Relaxed structures from a DFT study of interstitial H in amorphous In2O3 (in cells of 150 atoms)

They can include metastable forms and reference structures, such as a clean host or a free molecule. Learned potentials proposed many of the starting structures, and made any amorphous part.

A periodic cell (1 H, 60 In and 90 O atoms, charge +1), relaxed in r2SCAN:
151
Lattice="12.5495 0 0 0 12.5495 0 0 0 12.5495" pbc="T T T"
In 5.468 12.199 0.008
O 10.516 7.528 0.156
In 11.432 12.124 0.161
In 8.99 6.063 0.35
O 10.145 4.104 0.544
O 7.319 4.787 0.458
In 12.445 8.294 0.518
In 5.572 5.792 0.601
O 5.26 10.188 0.641
O 3.815 4.692 0.687
In 3.357 9.054 0.674
O 1.728 2.209 0.888
In 12.229 3.317 0.921
O 1.924 7.456 0.891
O 11.282 10.073 0.953
O 7.569 7.687 1.07
In 9.288 9.215 1.104
O 9.975 0.592 1.185
O 1.004 4.913 1.186
In 1.867 12.527 1.412
O 7.37 2.521 1.761
In 7.976 0.376 1.877
O 1.965 10.312 1.986
O 5.854 12.441 2.098
In 2.643 3.693 2.212
O 8.005 10.688 2.189
O 12.464 12.348 2.176
In 9.117 3.609 2.459
O 9.288 5.808 2.477
O 12.35 8.093 2.635
O 4.261 8.706 2.607
In 5.922 10.177 2.729
O 4.324 2.614 2.753
O 11.233 2.951 2.797
O 5.859 5.812 2.81
In 1.483 6.786 2.925
In 12.33 10.287 2.879
In 10.919 0.775 3.128
O 9.401 8.389 3.132
In 7.66 6.918 3.318
O 2.505 0.312 3.409
In 6.006 3.576 3.419
O 3.018 5.42 3.541
In 4.567 0.672 3.603
O 8.976 1.29 3.555
In 10.809 6.949 3.766
In 4.439 7.041 3.819
O 10.509 11.088 3.803
O 1.401 3.141 4.031
In 2.733 10.05 4.016
O 7.874 3.954 4.111
O 6.772 8.709 4.115
O 4.6 11.075 4.092
In 8.621 10.049 4.201
O 0.22 5.873 4.31
O 2.426 7.961 4.529
In 11.983 3.906 4.56
O 6.134 1.717 4.665
O 0.714 10.579 4.799
O 10.365 5.217 4.907
O 11.908 0.917 5.098
In 1.556 1.161 5.089
O 7.286 11.506 5.115
In 7.985 0.959 5.295
O 4.761 4.006 5.441
In 2.632 4.272 5.41
O 7.44 6.289 5.546
O 11.332 8.075 5.489
In 11.347 11.428 5.638
O 4.895 7.176 5.848
In 8.707 4.609 5.902
O 3.908 0.588 5.952
In 5.059 11.329 6.142
O 8.794 9.454 6.235
O 3.243 10.08 6.243
In 0.303 6.899 6.26
In 5.26 2.175 6.544
O 8.802 2.483 6.52
O 9.624 12.451 6.485
O 2.232 2.571 6.6
O 11.653 3.442 6.551
In 7.062 8.098 6.63
In 3.218 7.966 6.703
In 5.6 5.365 6.785
O 2.017 5.775 6.761
O 1.278 12.463 6.905
In 10.772 1.637 6.974
In 1.272 10.381 7.066
In 7.97 11.222 7.218
O 6.348 0.243 7.275
In 10.385 8.382 7.335
O 11.607 10.284 7.309
O 6.112 9.945 7.418
O 1.325 8.329 7.556
H 0.208 0.192 7.814
O 6.426 3.592 7.831
In 2.755 0.958 7.942
O 8.999 4.767 8.026
O 11.604 6.627 7.966
O 6.238 6.733 8.19
O 8.584 7.68 8.176
In 11.195 4.61 8.3
O 11.943 0.427 8.415
O 4.108 5.148 8.367
O 4.429 2.041 8.542
In 8.276 2.742 8.593
O 3.76 8.459 8.748
In 2.119 4.914 8.824
O 0.486 3.777 8.997
O 3.819 11.839 9.016
O 10.475 2.577 9.069
O 8.744 10.831 9.068
In 5.71 0.581 9.349
In 4.992 10.066 9.323
O 0.974 10.543 9.314
In 11.335 10.923 9.318
In 7.778 5.849 9.37
O 7.737 1.004 9.541
O 10.615 8.929 9.521
In 4.963 3.756 9.71
In 12.541 1.942 9.822
In 4.752 6.925 9.834
In 1.784 8.551 9.798
In 8.458 8.908 9.895
O 1.945 1.16 9.99
O 2.528 6.546 10.242
O 6.28 8.601 10.177
O 10.996 5.123 10.382
In 10.981 7.136 10.509
O 8.135 3.598 10.587
O 5.935 5.384 10.626
O 6.048 11.47 10.598
O 2.917 3.953 10.699
In 2.265 11.638 10.68
In 8.375 11.981 10.828
O 8.732 6.912 10.866
O 10.505 12.003 10.862
In 10.13 3.402 11.117
O 0.282 7.912 11.097
O 5.245 2.199 11.209
O 3.039 9.717 11.195
In 3.026 2.153 11.7
O 11.773 2.211 11.738
O 8.313 9.918 11.833
In 7.037 2.793 12.242
In 2.339 5.693 12.162
O 4.704 7.462 12.247
In 6.456 8.792 12.232
O 0.852 11.971 12.156
O 7.397 0.568 12.349
O 3.462 0.165 12.372

A periodic cell (1 H, 60 In and 90 O atoms, charge +1), relaxed in HSE06:
151
Lattice="12.5495 0 0 0 12.5495 0 0 0 12.5495" pbc="T T T"
In 5.466 12.183 0.012
O 10.494 7.523 0.156
In 11.433 12.061 0.166
In 8.95 6.075 0.344
O 7.277 4.808 0.422
O 10.154 4.143 0.533
In 12.426 8.262 0.53
O 3.81 4.725 0.718
In 5.558 5.814 0.664
In 3.349 9.046 0.702
O 5.259 10.181 0.652
O 1.75 2.214 0.89
In 12.227 3.328 0.913
O 1.912 7.448 0.911
O 11.283 10.043 0.97
O 7.554 7.701 1.065
In 9.274 9.212 1.109
O 9.994 0.545 1.177
O 1.008 4.897 1.174
In 1.86 12.538 1.423
O 7.433 2.528 1.727
In 7.986 0.376 1.855
O 1.982 10.32 2.015
O 5.861 12.449 2.093
In 2.648 3.689 2.22
O 8 10.681 2.198
O 12.466 12.321 2.188
In 9.125 3.646 2.445
O 9.236 5.821 2.463
O 12.342 8.084 2.638
O 4.279 8.682 2.611
In 5.923 10.173 2.731
O 4.345 2.636 2.769
O 11.225 2.944 2.779
O 5.857 5.819 2.843
In 1.472 6.786 2.942
In 12.338 10.274 2.895
In 10.922 0.762 3.115
O 9.396 8.386 3.135
In 7.649 6.942 3.323
O 2.515 0.364 3.405
O 8.979 1.22 3.548
In 6.01 3.577 3.459
In 4.576 0.679 3.591
O 2.997 5.416 3.553
In 4.41 7.026 3.829
In 10.798 6.957 3.78
O 10.527 11.061 3.824
O 1.393 3.156 4.041
In 2.737 10.041 4.029
O 7.885 3.902 4.113
O 6.787 8.726 4.121
O 4.596 11.078 4.079
In 8.629 10.056 4.201
O 0.201 5.882 4.314
In 11.979 3.912 4.542
O 2.423 7.963 4.526
O 6.133 1.706 4.679
O 10.336 5.191 4.838
O 0.725 10.572 4.804
O 11.912 0.909 5.089
In 1.547 1.159 5.09
O 7.3 11.511 5.128
In 7.994 0.962 5.287
In 2.627 4.256 5.428
O 4.755 3.997 5.464
O 7.444 6.282 5.537
O 11.334 8.064 5.496
In 11.358 11.439 5.645
O 4.868 7.151 5.843
In 8.71 4.6 5.888
O 3.935 0.571 5.967
In 5.082 11.331 6.12
O 8.797 9.453 6.231
O 3.254 10.078 6.243
In 0.323 6.912 6.258
O 8.788 2.475 6.53
O 11.612 3.446 6.52
O 9.635 12.455 6.491
In 5.266 2.16 6.556
O 2.244 2.536 6.583
In 7.08 8.092 6.616
In 3.24 7.988 6.723
In 5.583 5.36 6.799
O 2.004 5.755 6.764
O 1.289 12.453 6.907
In 10.761 1.644 6.979
In 1.281 10.38 7.067
In 7.979 11.221 7.209
O 6.348 0.217 7.292
In 10.389 8.381 7.33
O 11.617 10.295 7.311
O 6.11 9.932 7.386
O 1.35 8.333 7.556
H 0.203 0.207 7.83
O 6.416 3.583 7.826
In 2.773 0.931 7.937
O 11.595 6.622 7.913
O 8.983 4.77 8.01
O 6.231 6.756 8.155
O 8.584 7.695 8.172
In 11.195 4.62 8.273
O 11.95 0.449 8.419
O 4.099 5.152 8.38
O 4.435 2.024 8.55
In 8.274 2.752 8.603
In 2.12 4.939 8.845
O 3.762 8.469 8.781
O 10.483 2.601 9.049
O 0.495 3.796 8.959
O 3.81 11.82 9.038
O 8.686 10.825 9.072
In 7.776 5.881 9.329
In 5.027 10.074 9.278
O 0.98 10.536 9.324
In 11.367 10.909 9.322
In 5.719 0.578 9.35
O 7.735 1.01 9.543
O 10.607 8.931 9.505
In 4.958 3.754 9.706
In 0.011 1.977 9.801
In 4.765 6.929 9.834
In 1.79 8.557 9.836
In 8.454 8.913 9.894
O 1.943 1.157 9.983
O 6.276 8.609 10.177
O 11.003 5.159 10.335
O 2.524 6.549 10.268
O 5.966 5.384 10.543
In 10.96 7.157 10.526
O 8.166 3.565 10.605
O 6.03 11.472 10.595
O 2.918 3.95 10.713
In 2.263 11.636 10.697
O 8.728 6.912 10.848
In 8.375 11.983 10.819
O 10.504 11.943 10.867
In 10.155 3.457 11.101
O 0.257 7.928 11.105
O 5.249 2.227 11.214
O 2.966 9.712 11.262
In 3.024 2.142 11.69
O 11.798 2.291 11.701
O 8.307 9.907 11.835
In 7.044 2.798 12.234
In 2.346 5.689 12.179
In 6.447 8.799 12.227
O 0.851 12.007 12.167
O 7.388 0.546 12.341
O 4.72 7.455 12.254
O 3.469 0.169 12.374

A periodic cell (60 In and 90 O atoms), relaxed in r2SCAN:
150
Lattice="12.5495 0 0 0 12.5495 0 0 0 12.5495" pbc="T T T"
In 5.468 12.2 0.015
O 10.506 7.541 0.153
In 11.427 12.108 0.17
In 8.989 6.068 0.343
O 7.309 4.805 0.447
In 12.442 8.28 0.526
O 10.147 4.115 0.564
In 5.572 5.812 0.623
O 5.266 10.192 0.646
O 3.82 4.706 0.697
In 3.357 9.051 0.679
O 1.738 2.209 0.883
In 12.242 3.311 0.921
O 1.925 7.449 0.897
O 11.284 10.06 0.976
O 7.555 7.694 1.078
In 9.281 9.214 1.106
O 9.976 0.582 1.201
O 1.012 4.911 1.192
In 1.869 12.51 1.397
O 7.381 2.541 1.76
In 7.98 0.392 1.885
O 1.972 10.292 1.974
O 5.87 12.441 2.104
In 2.658 3.683 2.211
O 8.021 10.693 2.201
O 12.469 12.336 2.169
In 9.141 3.615 2.489
O 9.277 5.821 2.47
O 12.343 8.059 2.641
O 4.296 8.688 2.588
O 4.344 2.611 2.749
In 5.942 10.168 2.734
O 11.261 2.95 2.793
O 5.866 5.816 2.822
In 1.476 6.764 2.933
In 12.313 10.273 2.891
In 10.933 0.777 3.131
O 9.416 8.396 3.141
In 7.665 6.928 3.332
O 2.533 0.299 3.366
In 6.019 3.576 3.425
O 8.993 1.333 3.547
O 3.025 5.413 3.54
In 4.592 0.67 3.614
In 10.807 6.916 3.762
In 4.436 7.041 3.82
O 10.537 11.114 3.849
O 1.431 3.132 4.026
In 2.729 10.059 4.016
O 7.877 3.972 4.121
O 6.791 8.715 4.134
O 4.611 11.055 4.088
In 8.658 10.07 4.214
O 0.236 5.843 4.343
O 2.442 7.958 4.509
In 12.005 3.853 4.592
O 6.17 1.735 4.671
O 10.361 5.147 4.842
O 0.721 10.547 4.768
O 11.932 0.984 5.069
In 1.609 1.153 5.064
O 7.31 11.533 5.102
In 8.027 0.987 5.301
O 4.766 4.011 5.438
In 2.636 4.287 5.412
O 11.296 8.011 5.503
O 7.46 6.289 5.557
In 11.441 11.512 5.668
O 4.89 7.164 5.848
O 3.928 0.616 5.861
In 8.732 4.599 5.914
In 5.035 11.336 6.145
O 8.787 9.457 6.241
O 3.249 10.069 6.24
In 0.288 6.887 6.29
In 5.238 2.168 6.541
O 8.838 2.486 6.549
O 9.639 12.457 6.47
O 2.243 2.596 6.603
O 11.639 3.453 6.59
In 7.066 8.105 6.626
In 3.209 7.965 6.696
In 5.609 5.36 6.785
O 2.008 5.773 6.778
O 1.355 12.443 6.762
In 10.838 1.602 7.065
In 1.289 10.42 7.11
In 7.968 11.238 7.197
O 6.317 0.232 7.275
In 10.388 8.418 7.346
O 11.621 10.272 7.282
O 6.106 9.946 7.405
O 1.32 8.339 7.544
O 6.408 3.574 7.841
In 2.648 0.968 7.954
O 8.987 4.791 8.033
O 11.598 6.638 8.014
O 6.234 6.74 8.181
O 8.587 7.699 8.188
In 11.196 4.61 8.346
O 4.1 5.141 8.361
O 11.853 0.41 8.492
O 4.376 2.024 8.529
In 8.276 2.754 8.606
O 3.754 8.454 8.744
In 2.111 4.874 8.829
O 3.8 11.824 8.99
O 10.435 2.637 9.11
O 0.476 3.74 9.053
O 8.697 10.858 9.062
In 5.673 0.578 9.336
In 4.99 10.064 9.309
O 0.99 10.531 9.318
In 11.341 11.027 9.268
In 7.775 5.875 9.374
O 7.696 1.022 9.547
O 10.618 8.991 9.52
In 4.965 3.745 9.694
In 12.496 1.855 9.822
In 4.741 6.918 9.824
In 1.778 8.545 9.797
In 8.463 8.94 9.896
O 1.948 1.155 10.016
O 2.517 6.537 10.235
O 6.274 8.603 10.169
O 10.986 5.158 10.42
In 10.977 7.176 10.482
O 8.133 3.608 10.605
O 5.934 5.382 10.603
O 6.025 11.478 10.599
O 2.931 3.959 10.707
In 2.268 11.627 10.676
In 8.354 11.999 10.826
O 8.723 6.94 10.871
O 10.458 11.944 10.915
In 10.135 3.419 11.137
O 0.283 7.908 11.105
O 5.237 2.204 11.205
O 3.039 9.707 11.2
In 3.02 2.148 11.69
O 11.766 2.204 11.754
O 8.291 9.922 11.843
O 0.847 11.964 12.147
In 7.029 2.806 12.244
In 2.342 5.694 12.161
O 4.7 7.46 12.239
In 6.449 8.793 12.224
O 3.464 0.157 12.369
O 7.388 0.579 12.358

A periodic cell (1 H, 60 In and 90 O atoms, charge -1), relaxed in r2SCAN:
151
Lattice="12.5495 0 0 0 12.5495 0 0 0 12.5495" pbc="T T T"
In 11.438 11.975 0.185
In 8.916 6.147 0.341
O 10.088 4.196 0.526
O 7.259 4.803 0.504
In 5.423 5.676 0.457
In 12.389 7.954 0.5
O 3.608 4.671 0.602
O 5.324 10.132 0.614
In 3.383 9.031 0.656
O 1.708 2.246 0.863
In 12.183 3.501 0.897
O 1.939 7.455 0.916
O 11.359 9.95 0.972
In 9.3 9.249 1.139
O 10.004 0.526 1.161
O 7.591 7.813 1.227
In 1.865 12.518 1.314
O 7.419 2.512 1.744
O 0.966 4.88 1.655
In 8.003 0.38 1.839
O 1.994 10.302 1.955
O 5.883 12.429 2.054
O 8.06 10.731 2.229
O 12.496 12.296 2.164
In 2.623 3.651 2.265
In 9.126 3.643 2.455
O 9.272 5.836 2.474
O 4.378 2.633 2.653
O 12.319 7.946 2.653
O 4.259 8.745 2.652
In 5.963 10.176 2.696
O 11.246 2.957 2.781
O 5.819 5.827 2.774
In 12.378 10.204 2.849
In 1.46 6.655 2.955
In 10.944 0.767 3.072
O 2.596 0.318 3.232
O 9.452 8.391 3.197
In 7.634 6.979 3.296
In 5.971 3.652 3.422
In 4.628 0.707 3.545
O 9.008 1.291 3.524
O 3.054 5.368 3.616
In 10.789 6.88 3.823
In 4.435 7.038 3.83
O 10.558 11.042 3.803
In 2.8 10.014 3.958
O 7.847 3.957 4.08
O 6.787 8.77 4.106
O 4.645 11.129 4.091
In 8.646 10.044 4.242
O 1.502 2.984 4.262
O 0.277 5.782 4.48
O 2.42 7.946 4.518
O 6.163 1.733 4.645
In 12.031 3.8 4.606
O 0.777 10.662 4.745
In 1.565 0.904 4.918
O 10.368 5.083 4.851
O 11.91 0.932 5.03
O 7.349 11.524 5.144
In 8.032 0.967 5.268
O 4.785 4.033 5.435
In 2.647 4.308 5.505
O 7.478 6.35 5.528
O 11.287 7.971 5.581
In 11.377 11.461 5.626
O 3.776 0.801 5.83
In 8.665 4.596 5.843
O 4.92 7.193 5.867
In 5.015 11.379 6.143
O 3.256 10.121 6.198
In 0.344 6.931 6.319
O 8.806 9.43 6.294
In 5.263 2.194 6.524
O 8.853 2.458 6.502
O 9.645 12.431 6.492
O 11.714 3.4 6.625
In 3.209 7.982 6.687
In 7.123 8.091 6.75
O 1.335 0.025 6.793
In 5.615 5.389 6.821
O 2.099 5.916 6.785
In 10.836 1.573 7.073
In 1.322 10.518 7.087
O 6.244 0.242 7.223
O 2.29 3.112 7.213
In 7.97 11.228 7.248
O 11.637 10.313 7.299
In 10.438 8.455 7.427
O 6.124 9.976 7.403
O 1.315 8.448 7.525
O 6.407 3.57 7.785
O 8.913 4.785 7.902
In 2.634 1.138 7.953
O 11.715 6.635 8.125
In 11.055 4.631 8.249
O 6.364 6.681 8.246
O 8.704 7.689 8.321
O 4.132 5.245 8.384
O 4.437 2.042 8.539
O 11.861 0.486 8.559
In 8.243 2.748 8.555
In 2.089 4.745 8.695
O 3.773 8.498 8.686
O 3.792 11.878 8.948
O 10.376 2.691 9.095
O 8.83 10.778 9.065
In 5.682 0.603 9.326
O 0.246 4.039 9.321
In 4.971 10.112 9.32
O 1.027 10.607 9.283
In 11.377 11.064 9.285
O 7.748 0.93 9.4
In 7.951 5.876 9.49
O 10.809 8.903 9.63
In 4.926 3.782 9.688
In 12.496 1.999 9.833
In 4.756 6.949 9.801
In 1.862 8.634 9.772
O 1.934 1.251 10.014
O 6.209 8.678 10.125
In 8.638 8.896 10.054
O 10.121 5.439 10.19
O 2.474 6.642 10.177
In 11.437 7.019 10.371
O 8.038 3.575 10.56
O 2.873 3.971 10.607
O 6.048 11.524 10.564
In 2.293 11.716 10.636
O 5.785 5.364 10.727
In 8.367 11.984 10.801
O 10.476 11.939 10.925
In 10.076 3.539 11.088
H 0.424 8.545 11.132
O 5.22 2.241 11.216
O 8.068 7.118 11.154
O 3.112 9.797 11.16
In 3.034 2.236 11.725
O 11.737 2.416 11.727
O 0.047 6.087 11.842
O 8.301 9.993 11.874
In 2.109 5.693 12.052
O 0.835 12.014 12.084
In 6.518 8.649 12.175
O 3.481 0.192 12.333
O 7.392 0.589 12.31
In 7.008 2.806 12.257
O 4.696 7.478 12.277
O 10.38 7.638 12.524
In 5.477 12.145 12.531

A periodic cell (1 H, 60 In and 90 O atoms, charge -1), relaxed in HSE06:
151
Lattice="12.5495 0 0 0 12.5495 0 0 0 12.5495" pbc="T T T"
In 11.47 11.847 0.171
In 8.799 6.168 0.297
O 9.991 4.321 0.427
O 7.166 4.801 0.549
In 5.339 5.67 0.49
O 5.282 10.153 0.623
O 3.493 4.767 0.703
In 12.328 7.765 0.655
In 3.313 9.014 0.702
In 12.076 3.902 0.765
O 1.853 2.212 0.856
O 1.852 7.424 0.949
O 11.4 9.832 1.01
O 10.043 0.384 1.113
In 9.287 9.255 1.11
O 7.586 7.835 1.162
In 1.865 0.018 1.306
O 7.673 2.442 1.582
In 8.05 0.344 1.772
O 1.965 10.287 2.004
O 5.902 12.455 2.028
O 0.826 4.771 2.065
O 8.044 10.714 2.194
O 12.51 12.272 2.156
In 2.596 3.599 2.302
In 9.092 3.726 2.393
O 9.191 5.883 2.438
O 4.44 2.711 2.671
O 11.157 3.001 2.685
O 4.237 8.781 2.681
In 5.939 10.224 2.685
O 5.81 5.881 2.836
O 12.296 7.795 2.779
In 12.413 10.219 2.866
In 10.973 0.839 2.969
In 1.45 6.568 3.103
O 2.64 0.35 3.213
O 9.406 8.425 3.157
In 7.594 7.046 3.257
In 4.667 0.759 3.491
O 9.023 1.1 3.511
In 5.86 3.808 3.624
O 3.124 5.37 3.641
O 10.598 10.947 3.812
In 10.664 6.945 3.853
In 4.424 7.084 3.864
In 2.816 10.022 3.974
O 7.83 3.874 4.06
O 6.772 8.824 4.073
O 4.641 11.181 4.083
In 8.64 10.098 4.207
O 1.543 2.916 4.28
In 12.069 3.756 4.497
O 2.448 7.945 4.555
O 6.119 1.757 4.698
O 10.435 5.082 4.7
O 0.596 5.558 4.813
O 0.815 10.68 4.754
In 1.584 0.87 4.906
O 11.931 0.933 4.944
O 7.352 11.558 5.142
In 8.018 1.008 5.232
O 7.603 6.397 5.439
O 4.738 4.065 5.506
In 2.519 4.398 5.517
O 11.32 7.873 5.621
In 11.37 11.517 5.592
In 8.736 4.608 5.748
O 3.762 0.786 5.908
O 4.979 7.205 5.893
In 5.017 11.416 6.122
O 8.823 9.444 6.242
O 3.278 10.134 6.202
In 0.396 6.907 6.428
O 8.829 2.473 6.477
O 11.643 3.392 6.533
O 9.657 12.458 6.49
In 5.22 2.199 6.567
In 3.251 8.01 6.708
In 7.145 8.078 6.674
O 1.315 0.048 6.802
In 5.562 5.38 6.895
O 2.227 6.003 6.921
In 10.817 1.59 7.083
In 1.326 10.543 7.066
O 2.34 3.156 7.223
In 7.978 11.226 7.196
O 6.237 0.219 7.251
O 6.134 9.952 7.335
O 11.642 10.352 7.259
In 10.459 8.491 7.407
O 1.344 8.495 7.529
O 6.388 3.566 7.801
O 8.975 4.802 7.801
In 2.625 1.162 7.951
In 11.113 4.626 8.197
O 11.748 6.64 8.165
O 6.42 6.659 8.239
O 8.709 7.747 8.261
In 8.23 2.777 8.517
O 4.184 5.24 8.479
O 11.832 0.526 8.594
O 4.434 2.029 8.594
In 2.139 4.739 8.726
O 3.804 8.489 8.714
O 8.73 10.791 9.047
O 3.783 11.83 8.972
O 10.353 2.723 9.061
O 0.279 4.004 9.247
In 5.044 10.113 9.214
In 5.694 0.587 9.325
O 1.014 10.587 9.287
In 11.412 11.071 9.258
O 7.736 1.001 9.44
In 8.104 5.938 9.352
O 10.773 8.931 9.585
In 1.87 8.62 9.733
In 4.945 3.771 9.756
In 4.801 6.947 9.81
In 12.504 2.017 9.869
O 1.923 1.227 10.002
In 8.629 8.917 10.031
O 10.2 5.459 10.107
O 6.181 8.668 10.141
O 2.439 6.633 10.165
In 11.45 7.042 10.42
O 8.017 3.662 10.511
O 6.043 11.498 10.531
O 2.871 3.947 10.638
In 2.297 11.675 10.641
In 8.379 11.992 10.771
O 5.613 5.373 10.868
O 10.482 11.843 10.919
In 10.049 3.582 11.02
H 0.331 8.195 10.988
O 8.094 7.09 11.061
O 5.234 2.248 11.261
O 2.917 9.722 11.254
In 3.042 2.182 11.696
O 11.745 2.584 11.718
O 8.294 9.968 11.858
In 2.149 5.715 12.006
O 0.034 5.791 12.061
O 0.841 12.047 12.081
In 7.04 2.824 12.225
In 6.46 8.698 12.179
O 3.492 0.135 12.29
O 7.382 0.534 12.265
O 4.67 7.516 12.373
O 10.4 7.575 12.482
In 5.484 12.137 12.506

A periodic cell (1 H, 60 In and 90 O atoms, charge +1), relaxed in r2SCAN:
151
Lattice="12.5495 0 0 0 12.5495 0 0 0 12.5495" pbc="T T T"
O 10.52 7.555 0.141
In 11.405 12.068 0.055
In 5.468 12.185 0.061
In 9.028 6.062 0.319
O 7.329 4.839 0.427
In 12.467 8.271 0.504
In 5.594 5.816 0.646
O 10.172 4.115 0.661
O 3.863 4.668 0.701
In 3.382 9.023 0.672
O 5.273 10.182 0.684
O 1.778 2.196 0.881
In 12.276 3.323 0.934
O 1.929 7.425 0.873
O 11.302 10.055 0.946
O 7.573 7.729 1.103
In 9.293 9.227 1.098
O 9.973 0.467 1.174
O 1.067 4.898 1.237
In 1.866 12.471 1.312
O 7.387 2.595 1.846
In 8.005 0.406 1.911
O 1.967 10.243 1.921
O 12.508 12.309 2.116
O 5.895 12.422 2.141
In 2.687 3.653 2.224
O 8.04 10.704 2.204
O 9.191 5.846 2.476
O 12.325 8.02 2.637
O 4.366 2.58 2.71
In 9.216 3.664 2.674
O 4.302 8.746 2.66
O 11.42 2.885 2.794
O 5.874 5.824 2.85
In 5.961 10.217 2.786
In 1.423 6.697 2.924
In 12.338 10.26 2.859
In 10.991 0.764 3.047
O 9.465 8.412 3.149
O 2.59 0.164 3.27
In 7.648 7.043 3.312
In 6.005 3.596 3.428
O 9.111 1.448 3.483
In 4.598 0.663 3.607
O 2.984 5.358 3.555
In 10.785 6.822 3.739
In 4.377 7.008 3.799
O 10.592 11.151 3.832
In 2.786 10.023 3.948
O 1.545 2.963 4.22
O 6.848 8.819 4.196
In 8.727 10.111 4.203
O 4.669 11.105 4.231
O 7.825 3.742 4.335
O 0.199 5.773 4.382
O 2.413 7.93 4.462
In 12.087 3.734 4.64
O 10.293 4.834 4.558
O 6.069 1.722 4.695
O 0.751 10.649 4.729
In 1.583 0.889 4.932
O 7.681 11.8 5.027
O 11.917 1.034 5.077
In 8.026 1.306 5.185
O 4.768 4.027 5.429
In 2.657 4.273 5.481
O 7.547 6.336 5.511
O 11.189 7.812 5.556
In 11.396 11.565 5.669
O 4.893 7.162 5.804
O 3.704 0.8 5.872
In 8.793 4.644 5.948
O 3.155 10.022 6.197
O 8.793 9.546 6.255
In 4.734 11.408 6.335
In 0.241 6.813 6.375
In 5.207 2.205 6.573
O 8.978 2.467 6.602
In 7.061 8.169 6.573
O 11.73 3.592 6.694
In 3.163 7.887 6.659
In 5.654 5.373 6.757
O 2.046 5.836 6.772
O 1.338 12.466 6.773
In 1.236 10.394 7.019
O 9.857 12.381 6.95
In 10.964 1.7 7.143
In 7.852 11.351 7.091
O 6.153 0.23 7.214
O 2.29 3.028 7.159
O 11.65 10.285 7.264
In 10.371 8.461 7.364
O 6.055 9.996 7.36
O 1.284 8.334 7.532
O 6.459 3.562 7.794
In 2.574 1.086 7.968
O 9.002 4.805 8.05
O 6.266 6.778 8.118
O 11.565 6.688 8.15
O 8.577 7.744 8.177
O 4.169 5.151 8.354
In 11.192 4.649 8.518
O 12.009 0.494 8.551
O 4.4 2.02 8.573
In 8.301 2.752 8.646
In 2.182 4.593 8.698
O 3.77 8.419 8.674
In 10.666 11.405 8.868
O 3.785 11.778 8.858
O 8.513 10.916 9.019
O 10.444 2.652 9.178
In 5.644 0.554 9.325
In 4.976 10.03 9.323
O 1.14 10.462 9.293
O 0.415 3.864 9.397
In 7.812 5.961 9.351
O 7.665 0.971 9.457
O 10.571 9.164 9.485
H 0.248 10.275 9.625
In 5.046 3.745 9.702
In 4.754 6.865 9.739
In 1.885 8.415 9.779
In 8.425 8.993 9.885
In 12.542 1.882 9.958
O 2.007 1.16 10.058
O 2.591 6.486 10.244
O 6.25 8.595 10.174
In 10.957 7.29 10.434
O 10.754 5.249 10.533
O 6.009 5.407 10.562
O 5.963 11.493 10.623
O 8.129 3.502 10.665
O 3.013 3.942 10.681
In 2.362 11.643 10.68
O 10.339 12.074 10.823
O 8.677 7.052 10.885
In 8.247 12.028 10.88
O 0.267 8.043 11.038
O 3.126 9.706 11.147
O 5.264 2.215 11.247
In 10.112 3.395 11.232
In 3.105 2.176 11.723
O 11.732 2.151 11.847
O 8.264 9.968 11.843
In 2.403 5.654 12.142
O 0.835 11.918 12.061
In 6.454 8.786 12.233
In 7.015 2.827 12.332
O 4.714 7.463 12.311
O 3.476 0.138 12.359
O 7.349 0.614 12.411
